DFT results

aqueous [TiOCl4(H2O)]²⁻, octahedral, singlet; ωB97M-V/SMD//B3LYP-D4 with 12 explicit outer waters; total intrinsic atomic orbital charge on the outer waters: -0.28 e
gas-phase dissociative ionization e⁻ + AlCpMe2 → AlMe2⁺ + Cp + 2 e⁻; PBE0-D3(BJ)//ωB97X-D3(BJ) (remark: not checked against measurements); thermochemical threshold energy at 0 K: 9.51 eV
polar o-Hf0.5Zr0.5O2 with 9.38% of the cations replaced by Ce, zero stress, one Zr15Hf14Ce3O64 SQS supercell, coherent switching path through the t-phase; PBEsol (remark: not checked against measurements); switching barrier: 39.5 meV per formula unit; energy of the reversed state relative to the start, with the dopants left in place: 3.0 meV per formula unit; spontaneous polarization (half the charge switched along c): 50.1 μC/cm²
adsorbed SiBr3N(CH3)2 on the Si termination of C49-TiSi2(021) (indexed with a < c < b); rev-vdW-DF2 (remark: this method missed its lab check on binding energies); harmonic free energy of adsorption at 10 Pa (200 °C): 0.70 eV; harmonic free energy of adsorption at 10 Pa (300 °C): 0.99 eV; harmonic free energy of adsorption at 10 Pa (400 °C): 1.27 eV
the reaction NH2* → NH* + H* on Mo(110) precovered with 7.1 NH per nm², 1.12 nm² cell; optB88-vdW//rev-vdW-DF2 (remark: the same calculation in rev-vdW-DF2 missed its lab check on clean surfaces' barriers; the layer rearranges into a higher form than its reference, and a lower one may exist; the layer has a lower arrangement that the search missed; the barrier may be too high, as the path starts above the reactants' lowest state; the layer rearranges into a lower form than its reference; the search may have missed a lower arrangement of the layer); reverse activation barrier from the separately adsorbed products: 1.19 eV
Si, interstitial hydrogen neighboring the vacancy, charge 0, spin 1/2, about Cs symmetry, nucleus: Si with 3 Si at 2.34 Å, with the most spin; PBEsol on HSE06 geometries; net spin on the atom (in its Voronoi cell): 0.394 electrons
gaseous TeCl⁺, cation of: tellurium monochloride; ωB97M-V//ωB97X-D3(BJ); ground-state spin multiplicity: 3
perovskite SrHfO3:Ca (2 Ca_Sr per 8 f.u.), single stress-free SQS cell, P21/m; PBEsol (remark: not checked against measurements); lowest zone-center optical phonon (40-atom cell, no LO-TO splitting): 67 cm-1; highest zone-center optical phonon (40-atom cell, no LO-TO splitting): 804 cm-1
CCHCHCHCHCC/Ru(10-15); rev-vdW-DF2 (remark: this method missed its lab check); formation energy (against CH4(g) and H2(g)): 5.85 eV
ordered Ga0.125Al0.875N (space group Cm, No. 8), interstitial ruthenium, atomically ordered alloy; HSE06 (remark: a lower state may be missing; less sure for a partly filled d or f shell; a charge may not be stable; the host's gap may be too narrow; this method missed its lab check); transition level above valence band (+1/0): 3.69 eV; transition level below conduction band (+1/0): 1.54 eV; transition level above valence band (0/-1): 3.90 eV; transition level below conduction band (0/-1): 1.33 eV
Cu on the Al site at the Σ3 (111)[1-10] symmetric tilt grain boundary of CsCl-type RuAl, solute coverage of 6.49 nm⁻²; PBEsol + Landauer transport (remark: the same calculation in r2SCAN missed its lab check on pure metals' clean boundaries; may not be converged); specific resistance added to the clean boundary's: -0.49 fΩ m²; specific resistance: 1.01 fΩ m²; mean electron reflection probability: 58.4 %; Landauer conductance per area: 0.5769 ×10¹⁵ S/m²
a-InGaZnO (In:Ga:Zn = 2:2:1), Ga atom (bonded to 4 O; 2.87 Å from the defect) at interstitial H (charge +1; as a hydroxyl; nearest metals Ga at 2.4 Å, In at 2.5 Å, Zn at 2.8 Å, Ga at 2.9 Å and In at 3.4 Å); HSE06 on r²SCAN geometries (remark: such values missed their lab check; a learned potential made the glass); quadrupole coupling C_Q of ⁷¹Ga: 22.4 MHz
Te at the Σ5 symmetric tilt grain boundary on the (210) plane with [001] tilt axis in fcc Cu, most energetically favourable site, 1 impurity atom per 0.86 nm²; r²SCAN; shortest Te-Cu distance from the solute: 2.71 Å; Bader charge of the Te solute: -0.15 e; Voronoi volume of the Te solute: 15.0 Å³
one Cl adatom on unsupported puckered single-layer SnSe; dielectric-dependent range-separated hybrid r²SCAN (remark: such values missed their lab check); transition level above valence band (+1/-1): 0.70 eV; transition level below conduction band (+1/-1): 1.49 eV; transition level relative to the vacuum level (+1/-1): -4.38 eV
AlMe2Cl adsorbed on a free monolayer of MoS2, with one top S in 16 missing, molecular adsorbate, areal density 0.72 nm⁻²; r²SCAN+rVV10; deformation energy of the surface: 0.01 eV; deformation energy of the adsorbate: 0.14 eV; interaction energy of the deformed adsorbate and surface: -0.86 eV; nonlocal dispersion term of the adsorption energy: -0.37 eV
GaN, lithium atom occupying a gallium lattice site, charge 0, spin 1, about Cs symmetry, nucleus: Ga with 4 N at 1.92 to 1.94 Å, 1.94 Å from the atom with the most spin, mean of 3 alike; HSE06 (remark: the isotropic part lacks core polarization); principal ⁶⁹Ga hyperfine value (smallest in size): -50.4 MHz; principal ⁶⁹Ga hyperfine value (middle in size): -52.0 MHz; principal ⁶⁹Ga hyperfine value (largest in size): -53.0 MHz
perovskite BaZrO3:Ca (1 Ca_Ba per 8 f.u.), stress-free, space group Pm, pseudocubic axes a ≤ b ≤ c; LDA (remark: the same calculation in PBEsol on the r2SCAN+rVV10 structure missed its lab check); optical permittivity along a: 4.87; optical permittivity along b: 4.85; optical permittivity along c: 4.94
short-circuited Ru(0001)/Hf0.5Zr0.5O2(111)/Ru(0001) capacitor with a polar Pca2_1 film, 6 cation planes thick, ordered alloy, hcp Ru strained to fit the film, abrupt single-domain model, polarization counted from cubic fluorite, with 1/2 O removed for each outermost cation at its top interface, polarized away from the top interface; PBEsol with a finer k-mesh on r²SCAN+rVV10 geometries (remark: not checked against measurements; includes any change in the interface's reconstruction); energy change from the stoichiometric interface (relative to O2 at 0 K, uncorrected): 3.68 eV per O removed
one copper atom on free-standing monolayer 1H-WS2 with oxygen in place of one sulfur of the upper face, adsorption from the upper side, relaxed; r²SCAN+rVV10 (remark: this method missed its lab check); height above the sheet's mid-plane: 2.70 Å
tetragonal (P42/nmc) Hf0.25Zr0.75O2, stress-free, one quasi-random Zr24Hf8O64 cell; PBEsol; shortest edge of the pseudocubic cell: 5.063 Å; middle edge of the pseudocubic cell: 5.063 Å; longest edge of the pseudocubic cell: 5.176 Å
vapor-phase conversion of MoF6 and BH3 into MoHF5 and BH2F by exchange of ligands; CCSD(T)//ωB97X-D3(BJ) (remark: not checked against measurements; its basis overbinds saddles with such heavy atoms, so the barrier is probably too low); activation enthalpy at 298 K (from separated reactants, singlet path): 25.0 kJ/mol
a-InGaZnO (In:Ga:Zn = 5:1:3), In atom (bonded to 6 O at 2.17 to 2.34 Å), pristine, quenched model 4; r²SCAN (remark: such values missed their lab check, which had only other elements; a learned potential made the glass); quadrupole coupling C_Q of ¹¹⁵In: 105 MHz; field-gradient asymmetry η: 0.77
a-InGaZnO (In:Ga:Zn = 4:2:3), In atom (bonded to 6 O; 2.85 Å from the defect) at interstitial H (charge +1; as a hydroxyl; nearest metals Zn at 2.3 Å, Zn at 2.4 Å, In at 2.7 Å, In at 2.8 Å and Ga at 2.9 Å); r²SCAN (remark: not checked against measurements; a learned potential made the glass; the structure isn't a minimum in HSE06; includes a lasting rearrangement of the glass; without the cell's charged background, about 0.2 eV higher per unit of positive charge; with the core hole its sign may differ); initial-state In 1s binding-energy shift (relative to its element's mean in the defect-free film): 0.07 eV; initial-state In 1s binding-energy shift (relative to the same atom without the defect): 0.19 eV
a free-standing (101) film of 6 cation layers cut from tetragonal (P42/nmc) ZrO2, indexed on a 3.6 × 3.6 × 5.2 Å cell, bare, doped with 1 Sr for Zr and 1 O vacancy per 45 Å² cell, dopants in the outermost cation layer; r²SCAN on r²SCAN+rVV10 geometries (remark: not checked against measurements); solution energy (taking up rock-salt SrO and giving off monoclinic ZrO2): -1.767 eV per Sr; change on doping in the vacuum-level step (face near the dopants minus far face): -0.79 eV
180-degree domain wall lying in (100) in ferroelectric Pca21 HfO2, with the tetragonal pattern reversed and the polar layers in register, strained across the polar axis by 0% along a and +3% along b; r²SCAN+rVV10; mean bond length of Hf (inside a domain): 2.157 Å; mean bond length of Hf (at the wall): 2.163 Å; mean bond length of Hf (at the moving wall's transition state): 2.158 Å
gaseous MoCl3I, name: trichloroiodomolybdenum; PBE0-D3(BJ)//ωB97X-D3(BJ) (remark: not checked against measurements); vertical ionization energy: 8.57 eV; adiabatic ionization energy: 8.49 eV; adiabatic electron affinity: 2.77 eV
interstitial H in amorphous InGaZnO4 (cooled at 3 K/ps), charge -1, with H bonded to Zn at 1.73 Å, Ga at 1.78 Å, and 2.46 Å from the nearest O; r²SCAN (remark: a learned potential made the glass; this method's wavenumbers just missed their lab check); highest harmonic wavenumber of H: 1344 cm-1; Bader charge of H: -0.44 e
neutral Kr atom interacting with a neutral Rh atom in vacuum, lowest of the calculated electronic states; scalar-relativistic r²SCAN; highest occupied orbital energy (1.3 Å apart): -5.17 eV; highest occupied orbital energy (1.4 Å apart): -5.04 eV; highest occupied orbital energy (1.5 Å apart): -4.95 eV; highest occupied orbital energy (1.6 Å apart): -4.86 eV; highest occupied orbital energy (1.8 Å apart): -4.84 eV; highest occupied orbital energy (2 Å apart): -4.28 eV
gaseous PCl2(NCO)⁻, doublet, anion of: dichloro(isocyanato)phosphine; ωB97X-D3(BJ); Hirshfeld charge on the P atom: 0.14 e; least positive Hirshfeld charge on one Cl atom: -0.47 e; most positive Hirshfeld charge on one Cl atom: -0.38 e; Hirshfeld charge on the isocyanato ligand: -0.29 e; Hirshfeld spin population on the P atom: 0.74; lowest Hirshfeld spin population on one Cl atom: 0.04
[B(C2O4)(OH)2]− in water, tetrahedral, singlet, ligand bound by 2 carboxyl O; ligand, in any protonation state: oxalate; ωB97M-V/SMD//B3LYP-D4 with 12 explicit outer waters; total intrinsic atomic orbital charge on the outer waters: -0.15 e
Ge:Ga (Fd-3m, 3.12 at.% substitutional, N_Ga = 1.4×10²¹ cm⁻³), neutral dopants in a periodic supercell, undoped r2SCAN lattice parameters, without SOC, CBM taken at L; TASK on r²SCAN geometries (remark: the same calculation in HSE06 missed its lab check); rise of the absorption edge (undoped host with as many holes in rigid bands): 0.974 eV; optical effective mass (undoped host with as many holes in rigid bands): 0.297 m_e; unscreened plasma energy (undoped host with as many holes in rigid bands): 2.52 eV
AlAs, silicon atom occupying an aluminum lattice site, charge +1, atom: As with 1 Si at 2.40 Å and 3 Al at 2.50 Å, 2.4 Å from the defect; HSE06 ΔSCF on r²SCAN geometries (remark: such values missed their lab check); core-level As 3d binding-energy shift (relative to the perfect crystal): 0.76 eV